DFT results

Within HSE06 hybrid DFT, Cr$_{\mathrm{i}}$-C$_{\mathrm{Si}}$ in Si-I (total spin moment of 5 μB in the +1 charge state and 4 μB in the 0 charge state, with a metastable structure in the +1 charge state) (remark: the pair isn't bound at some charges; from an extrapolated curve; such values missed their lab check) is found to have a Franck–Condon relaxation energy in charge state 0 after a vertical transition from charge state +1 of 0.85 eV and a Huang–Rhys factor in charge state 0, starting from the geometry of charge state +1 of 45. Mg on Si's site next to Si on C's site in 4H-SiC (P63mc) (on the quasi-cubic site of C and the quasi-cubic site of Si, net spin 2 μB at charge +2 and 1 μB at charge +1, in a metastable form at charge +1) was studied in HISS (remark: one charge is never the lowest (negative U); it has rearranged away from the named sites; such values missed their lab check), where its Franck–Condon relaxation energy in charge state +2 after a vertical transition from charge state +1 equals 0.41 eV, its Huang–Rhys factor in charge state +2, starting from the geometry of charge state +1 equals 7.2, its effective phonon frequency ħΩ for charge state +2 in the +2/+1 configuration coordinate diagram equals 49 meV, its Franck–Condon relaxation energy in charge state +1 after a vertical transition from charge state +2 equals 0.38 eV, its Huang–Rhys factor in charge state +1, starting from the geometry of charge state +2 equals 6.8 and its effective phonon frequency ħΩ for charge state +1 in the +2/+1 configuration coordinate diagram equals 49 meV. Within HISS, a Ni$_{\mathrm{i}}$ center in corundum (Al$_2$O$_3$) (M$_{tot}$ = 1 μ_B at q = +3, M$_{tot}$ = 2 μ_B at q = +2) (remark: such values missed their lab check) is found to have a Franck–Condon relaxation energy in charge state +3 after a vertical transition from charge state +2 of 1.49 eV, a Huang–Rhys factor in charge state +3, starting from the geometry of charge state +2 of 19, an effective phonon frequency ħΩ for charge state +3 in the +3/+2 configuration coordinate diagram of 69 meV, a Franck–Condon relaxation energy in charge state +2 after a vertical transition from charge state +3 of 1.64 eV, a Huang–Rhys factor in charge state +2, starting from the geometry of charge state +3 of 22 and an effective phonon frequency ħΩ for charge state +2 in the +3/+2 configuration coordinate diagram of 69 meV. Re on Al's site in wurtzite AlN (P63mc) (net spin 5 μB at charge -1 and 4 μB at charge -2, in a metastable form at charge -2) was studied in DD-r2SCAN (remark: such values missed their lab check), where its Franck–Condon relaxation energy in charge state -1 after a vertical transition from charge state -2 equals 0.86 eV, its Huang–Rhys factor in charge state -1, starting from the geometry of charge state -2 equals 39, its effective phonon frequency ħΩ for charge state -1 in the -1/-2 configuration coordinate diagram equals 18 meV, its Franck–Condon relaxation energy in charge state -2 after a vertical transition from charge state -1 equals 0.81 eV, its Huang–Rhys factor in charge state -2, starting from the geometry of charge state -1 equals 29 and its effective phonon frequency ħΩ for charge state -2 in the -1/-2 configuration coordinate diagram equals 22 meV. Within HSE06 hybrid DFT, In on Ga's site next to interstitial N in wurtzite GaN (P63mc) (net spin 1 μB at charge 0 and 0 μB at charge -1) (remark: the pair isn't bound at some charges; such values missed their lab check) is found to have a Franck–Condon relaxation energy in charge state 0 after a vertical transition from charge state -1 of 0.87 eV, a Huang–Rhys factor in charge state 0, starting from the geometry of charge state -1 of 26, an effective phonon frequency ħΩ for charge state 0 in the 0/-1 configuration coordinate diagram of 30 meV, a Franck–Condon relaxation energy in charge state -1 after a vertical transition from charge state 0 of 0.84 eV, a Huang–Rhys factor in charge state -1, starting from the geometry of charge state 0 of 22 and an effective phonon frequency ħΩ for charge state -1 in the 0/-1 configuration coordinate diagram of 34 meV. Within HSE06 hybrid DFT, V$_{\mathrm{O}}$-C$_{\mathrm{O}}$ in monoclinic HfO$_2$ (O sites: CN = 4 to Hf, d$_{avg}$ = 2.20 Å, and CN = 3 to Hf, d$_{avg}$ = 2.08 Å, M = 0 μB (q = +2), 1 μB (q = +1), metastable at q = +2) (remark: one charge is never the lowest (negative U); a lower electronic state was found; such values missed their lab check) is found to have a Franck–Condon relaxation energy in charge state +2 after a vertical transition from charge state +1 of 1.54 eV and a Franck–Condon relaxation energy in charge state +1 after a vertical transition from charge state +2 of 3.23 eV. Within HSE06 hybrid DFT, a C$_{\mathrm{O}}$ center in Hf1 O4 Zr1 (#7) (2Hf+2Zr-coordinated O site (mean 2.19 Å), net spin polarization 0 μB in the +2 charge state and 1 μB in the +1 charge state, +1 state taken in its metastable configuration) (remark: it has rearranged away from the named sites; one charge is never the lowest (negative U); such values missed their lab check) is found to have a Franck–Condon relaxation energy in charge state +2 after a vertical transition from charge state +1 of 1.09 eV, a Huang–Rhys factor in charge state +2, starting from the geometry of charge state +1 of 36, an effective phonon frequency ħΩ for charge state +2 in the +2/+1 configuration coordinate diagram of 25 meV, a Franck–Condon relaxation energy in charge state +1 after a vertical transition from charge state +2 of 1.00 eV, a Huang–Rhys factor in charge state +1, starting from the geometry of charge state +2 of 31 and an effective phonon frequency ħΩ for charge state +1 in the +2/+1 configuration coordinate diagram of 26 meV. Within HSE06 hybrid DFT, Cu$_{\mathrm{i}}$-B$_{\mathrm{Si}}$ in alpha-quartz SiO$_2$ (#154) (M$_{tot}$ = 0 μ_B at q = 0, M$_{tot}$ = 1 μ_B at q = -1) (remark: one charge is never the lowest (negative U); from an extrapolated curve; such values missed their lab check) is found to have a Franck–Condon relaxation energy in charge state -1 after a vertical transition from charge state 0 of 2.10 eV and a Huang–Rhys factor in charge state -1, starting from the geometry of charge state 0 of 58.